At the r²SCAN level, As substituting for Si at the coincidence interface of tetragonal MoSi2(110) with TiN(001) (one solute atom per 1.06 nm², matched at 6:12 surface cells, rotated by 1.7°, TiN strained by 2.7% and -3.8%) (remark: this method missed its lab check; an idealized interface, with no sites tried inside the TiN) shows a Rice-Wang change in the work of separation per solute atom (negative if embrittling) (solute on the TiN fracture surface) of 0.99 eV and a change in the work of separation per area (solute on the TiN fracture surface) of 0.15 J/m².
According to RPBE+D4, substitutional P on a Mo site at the tetragonal MoSi2(110)/bilayer-graphene coincidence interface (one solute in every 0.71 nm², 4:13 surface cells coincident, 13.9° twist, graphene lattice strained by 2.1% and 1.8%) (remark: the same calculation in r2SCAN missed its lab check; an idealized interface, with no sites tried inside the graphene) has a Rice-Wang change in the work of separation per solute atom (negative if embrittling) (solute on the MoSi2 fracture surface) of -0.27 eV.
According to RPBE, Mo impurity at the coincidence interface of (111)-oriented Cu and (0001)-oriented Ru (A = 0.72 nm² per solute, coincidence lattice of 13:12 surface meshes, azimuthal rotation 16.1°, Ru strained by -2.7% and -2.7%) (remark: the same calculation in r2SCAN missed its lab check; an idealized interface, with no sites tried inside the Ru; the conductor would break within itself first) has a Rice-Wang change in the work of separation per solute atom (negative if embrittling) (solute on the Ru fracture surface) of 0.58 eV.
At the r²SCAN level, Pb impurity at the Sigma 3 (112) symmetric tilt boundary about [1-10] in bcc Mo (one segregated atom for every 0.73 nm² of boundary) (remark: only its sign was checked against measurements) shows a Rice-Wang change in the work of separation per solute atom (negative if embrittling) (solute at its most stable site on either fracture surface) of -3.37 eV and a change in the work of separation per area (solute at its most stable site on either fracture surface) of -0.74 J/m².
At the PBEsol level, Ni substituting for Al at the Σ3 (112)[1-10] symmetric tilt grain boundary in L1_2 Al3Sc (one segregated atom for every 1.64 nm² of boundary) (remark: not checked against measurements; the cut leaves faces that lie above the crystal's plain ones) shows a Rice-Wang change in the work of separation per solute atom (negative if embrittling) (solute at its most stable site on either fracture surface) of -0.23 eV.
According to r²SCAN, an atom of manganese replacing aluminum at the coincidence interface joining the (111) face of Al3Sc to the (0001) face of titanium (A = 0.87 nm² per solute, coincidence lattice of 1:4 surface meshes, azimuthal rotation 0°, Ti strained by -1.6% and -1.6%) (remark: this method missed its lab check; an idealized interface, with no sites tried inside the Ti; the conductor would break within itself first) has a Rice-Wang change in the work of separation per solute atom (negative if embrittling) (solute on the Al3Sc fracture surface) of 0.14 eV and a change in the work of separation per area (solute on the Al3Sc fracture surface) of 0.03 J/m².
According to PBEsol, Ta substituting for Si at the (114)[1-10] symmetric tilt grain boundary in C11b WSi2 (one solute atom per 0.82 nm²) (remark: not checked against measurements; the fracture surfaces are metastable) has a Rice-Wang change in the work of separation per solute atom (negative if embrittling) (solute left where the cleavage finds it) of 0.10 eV.
According to r²SCAN, Sb incorporated on the Si sublattice where Si-terminated CoSi2(111) meets Ti(0001) in a coincidence lattice (A = 0.86 nm² per solute, coincidence lattice of 7:12 surface meshes, azimuthal rotation 10.9°, Ti strained by -2.2% and -2.2%) (remark: this method missed its lab check; an idealized interface, with no sites tried inside the Ti; the partner has distorted; the fracture surfaces are metastable; the host has moments that may be an artifact; the interface was relaxed in a higher electronic state; the conductor would break within itself first) has a Rice-Wang change in the work of separation per solute atom (negative if embrittling) (solute on the Ti fracture surface) of -2.01 eV and a change in the work of separation per area (solute on the Ti fracture surface) of -0.38 J/m².
At the RPBE level, W at the coincidence-type interphase boundary between (111)-oriented Cu and (0001)-oriented, Ta-terminated trigonal Ta2N (area per solute 0.72 nm², supercell with 13:9 surface cells, rotation angle 13.9°, in-plane strains in Ta2N of -1.2% and -1.2%) (remark: the same calculation in r2SCAN missed its lab check; an idealized interface, with no sites tried inside the Ta2N; the conductor would break within itself first) shows a Rice-Wang change in the work of separation per solute atom (negative if embrittling) (solute on the Ta2N fracture surface) of 0.62 eV.
According to r²SCAN, Ti-for-Mo substitution at the (103)[010] symmetric tilt grain boundary in MoSi2 with the C11b structure (one segregated atom for every 0.99 nm² of boundary) (remark: not checked against measurements) has a Rice-Wang change in the work of separation per solute atom (negative if embrittling) (solute at its most stable site on either fracture surface) of -0.53 eV, a change in the work of separation per area (solute at its most stable site on either fracture surface) of -0.09 J/m² and a free-surface segregation energy from a substitutional site in bulk MoSi2 (negative if bound) (solute at its most stable site on either fracture surface) of -1.07 eV.
According to rev-vdW-DF2, Sn at the coincidence interface between Mo(110) and bilayer graphene (one solute in every 1.12 nm², 16:22 surface cells coincident, 6.2° twist, graphene lattice strained by -0.1% and -2.6%) (remark: the same calculation in r2SCAN missed its lab check; an idealized interface, with no sites tried inside the graphene) has a Rice-Wang change in the work of separation per solute atom (negative if embrittling) (solute on the graphene fracture surface) of 3.63 eV.
At the PBEsol level, substitutional C (for Si) at the B20-CoSi/WC-TaN (001)/(0001) coincidence interface, TaN Ta-terminated (area per solute 1.54 nm², supercell with 8:21 surface cells, rotation angle 0°, in-plane strains in TaN of -0.5% and -1.5%) (remark: the same calculation in r2SCAN missed its lab check; an idealized interface, with no sites tried inside the TaN; the interface was relaxed in a higher electronic state; the conductor would break within itself first) shows a Rice-Wang change in the work of separation per solute atom (negative if embrittling) (solute on the TaN fracture surface) of 1.12 eV.
According to PBEsol, interstitial H at the Σ5 (210)[001] symmetric tilt grain boundary in rock-salt TiN (one segregated atom for every 0.80 nm² of boundary) (remark: not checked against measurements) has a Rice-Wang change in the work of separation per solute atom (negative if embrittling) (solute at its most stable site on either fracture surface) of -0.37 eV.
At the PBEsol level, B interstitial at the coincidence-site-lattice interface between IrAl(110) and Ta-terminated TaN(0001) with the WC structure (area per solute 1.14 nm², supercell with 9:16 surface cells, rotation angle 5.9°, in-plane strains in TaN of -0.4% and -4.2%) (remark: the same calculation in r2SCAN missed its lab check; an idealized interface, with no sites tried inside the TaN; the conductor would break within itself first) shows a Rice-Wang change in the work of separation per solute atom (negative if embrittling) (solute on the IrAl fracture surface) of 0.13 eV.
According to RPBE, W on an Al site at the Al-terminated θ-CuAl2(001)/Ta-terminated WC-type TaN(0001) coincidence interface (area per solute 1.08 nm², supercell with 3:15 surface cells, rotation angle 15°, in-plane strains in TaN of 0.1% and -3.7%) (remark: the same calculation in r2SCAN missed its lab check; an idealized interface, with no sites tried inside the TaN; a lower, rearranged form isn't counted; the conductor would break within itself first; the fracture surfaces are metastable) has a Rice-Wang change in the work of separation per solute atom (negative if embrittling) (solute on the TaN fracture surface) of 1.30 eV.
At the r²SCAN level, interstitial B at the coincidence interface of tetragonal MoSi2(110) with N-terminated wurtzite AlN(000-1) (area per solute 0.71 nm², supercell with 4:9 surface cells, rotation angle 0.1°, in-plane strains in AlN of -2.8% and -3.1%) (remark: this method missed its lab check; an idealized interface, with no sites tried inside the AlN; the fracture surfaces are metastable; the conductor would break within itself first; includes a transfer of charge that parted faces wouldn't have) shows a Rice-Wang change in the work of separation per solute atom (negative if embrittling) (solute on the AlN fracture surface) of -3.82 eV and a change in the work of separation per area (solute on the AlN fracture surface) of -0.86 J/m².
At the PBEsol level, Si-site Ru at the (011) twin boundary in NiSi (MnP structure type) (one segregated atom for every 0.66 nm² of boundary) (remark: not checked against measurements; may depend strongly on the coverage) shows a Rice-Wang change in the work of separation per solute atom (negative if embrittling) (solute at its most stable site on either fracture surface) of -0.37 eV.
According to r2SCAN+rVV10, Ru at the coincidence interface between Ir(111) and bilayer graphene (one solute in every 0.83 nm², 13:16 surface cells coincident, 13.9° twist, graphene lattice strained by -0.5% and -0.5%) (remark: the same calculation in r2SCAN missed its lab check; an idealized interface, with no sites tried inside the graphene) has a Rice-Wang change in the work of separation per solute atom (negative if embrittling) (solute on the graphene fracture surface) of 5.54 eV and a change in the work of separation per area (solute on the graphene fracture surface) of 1.07 J/m².
At the PBEsol level, P substituting for Mo at the coincidence interface of tetragonal MoSi2(110) with Ti(0001) (one solute atom per 0.71 nm², matched at 4:9 surface cells, rotated by 0.1°, Ti strained by 2.8% and 2.5%) (remark: the same calculation in r2SCAN missed its lab check; an idealized interface, with no sites tried inside the Ti; the conductor would break within itself first) shows a Rice-Wang change in the work of separation per solute atom (negative if embrittling) (solute on the MoSi2 fracture surface) of 0.57 eV.
According to RPBE, Ta_Al at the Σ5 (310)[001] STGB of CsCl-type IrAl (one segregated atom for every 0.85 nm² of boundary) (remark: not checked against measurements) has a Rice-Wang change in the work of separation per solute atom (negative if embrittling) (solute left where the cleavage finds it) of 0.91 eV.
According to r²SCAN, Mn_Al substitutional defect at the coincidence-site interface of Al3Sc(111) and Ta-terminated WC-structured TaN(0001) (area per solute 0.87 nm², supercell with 1:4 surface cells, rotation angle 0°, in-plane strains in TaN of -1.6% and -1.6%) (remark: this method missed its lab check; an idealized interface, with no sites tried inside the TaN; the host has moments that may be an artifact; the conductor would break within itself first) has a Rice-Wang change in the work of separation per solute atom (negative if embrittling) (solute on the Al3Sc fracture surface) of -0.06 eV and a change in the work of separation per area (solute on the Al3Sc fracture surface) of -0.01 J/m².
At the RPBE level, As at the Cu(111)/β-Si3N4(0001) coincidence interface (area per solute 0.50 nm², supercell with 9:1 surface cells, rotation angle 0°, in-plane strains in Si3N4 of -0.3% and -0.3%) (remark: the same calculation in r2SCAN missed its lab check; an idealized interface, with no sites tried inside the Si3N4; the conductor would break within itself first; the fracture surfaces are metastable) shows a Rice-Wang change in the work of separation per solute atom (negative if embrittling) (solute on the Cu fracture surface) of -0.79 eV.
According to r²SCAN, interfacial Mg in the Rh(111)/Ta-TaN(0001) coincidence interface (Ta-terminated TaN, WC structure type) (area per solute 1.00 nm², supercell with 16:13 surface cells, rotation angle 13.9°, in-plane strains in TaN of 1.5% and 1.5%) (remark: this method missed its lab check; an idealized interface, with no sites tried inside the TaN; the host has moments that may be an artifact; the conductor would break within itself first) has a Rice-Wang change in the work of separation per solute atom (negative if embrittling) (solute on the TaN fracture surface) of 0.16 eV and a change in the work of separation per area (solute on the TaN fracture surface) of 0.03 J/m².
According to r²SCAN, the C54 TiSi2(001)/Ru(0001) coincidence interface with Mn at a substitutional Si site (one solute atom every 0.79 nm², ruthenium strained 2% and 1.4% to fit a 1:3 ratio of surface cells at 29.9° rotation, in the setting with a shortest and c longest) (remark: this method missed its lab check; an idealized interface, with no sites tried inside the Ru; the conductor would break within itself first) has a Rice-Wang change in the work of separation per solute atom (negative if embrittling) (solute on the Ru fracture surface) of -0.09 eV and a change in the work of separation per area (solute on the Ru fracture surface) of -0.02 J/m².
At the RPBE level, Ni-segregated Ru(0001)/3C-SiC(111) coincidence interface, Si-terminated (area per solute 0.76 nm², supercell with 4:3 surface cells, rotation angle 30°, in-plane strains in SiC of 1.4% and 1.4%) (remark: the same calculation in r2SCAN missed its lab check; an idealized interface, with no sites tried inside the SiC) shows a Rice-Wang change in the work of separation per solute atom (negative if embrittling) (solute on the Ru fracture surface) of 0.06 eV.
According to PBEsol, RhAl (CsCl prototype), Σ3 (112)[1-10] symmetric tilt grain boundary, Sn on Rh site (one segregated atom for every 0.87 nm² of boundary) (remark: not checked against measurements) has a Rice-Wang change in the work of separation per solute atom (negative if embrittling) (solute at its most stable site on either fracture surface) of -3.51 eV.
According to PBEsol, Cl substituting for Si at the metastable form of the coincidence interface of C54 TiSi2(001) with N-terminated TiN(111) (solute density one per 1.38 nm², 7:19 coincidence cell, 4.2° rotation, TiN strained by -3.1% and -3.6%, cell setting with a shortest and c longest) (remark: the same calculation in r2SCAN missed its lab check; an idealized interface, with no sites tried inside the TiN; the clean interface may be only metastable; the fracture surfaces are metastable; the conductor would break within itself first) has a Rice-Wang change in the work of separation per solute atom (negative if embrittling) (solute on the TiSi2 fracture surface) of -2.86 eV.
According to PBEsol, Ni impurity at the (10-13) symmetric tilt boundary with [1-210] tilt axis in hexagonal close-packed Ru (one segregated atom for every 0.67 nm² of boundary) (remark: only its sign in r2SCAN was checked against measurements) has a Rice-Wang change in the work of separation per solute atom (negative if embrittling) (solute left where the cleavage finds it) of -0.27 eV.
At the PBEsol level, Cu impurity at a Σ19 [1-10](331) symmetric tilt GB in fcc Al (one segregated atom for every 0.87 nm² of boundary) (remark: only its sign in r2SCAN was checked against measurements) shows a Rice-Wang change in the work of separation per solute atom (negative if embrittling) (solute at its most stable site on either fracture surface) of 0.28 eV.
According to RPBE, Ti on an Al site at the Σ9 (221)[1-10] symmetric tilt grain boundary of CsCl-structured RuAl (one segregated atom for every 0.80 nm² of boundary) (remark: not checked against measurements; the fracture surfaces are metastable) has a Rice-Wang change in the work of separation per solute atom (negative if embrittling) (solute left where the cleavage finds it) of 0.27 eV.
According to RPBE, ruthenium impurity at the CSL Σ3 (112)[1-10] symmetric tilt boundary in face-centred cubic iridium (one segregated atom for every 0.72 nm² of boundary) (remark: only its sign in r2SCAN was checked against measurements) has a Rice-Wang change in the work of separation per solute atom (negative if embrittling) (solute at its most stable site on either fracture surface) of -0.06 eV.
According to PBEsol, substitutional Mn on the Si site at the CoSi2(111)/3C-SiC(111) coincidence interface (both sides Si-terminated) (area per solute 1.10 nm², supercell with 9:13 surface cells, rotation angle 13.9°, in-plane strains in SiC of 1.5% and 1.5%) (remark: the same calculation in r2SCAN missed its lab check; an idealized interface, with no sites tried inside the SiC) has a Rice-Wang change in the work of separation per solute atom (negative if embrittling) (solute on the CoSi2 fracture surface) of -0.51 eV.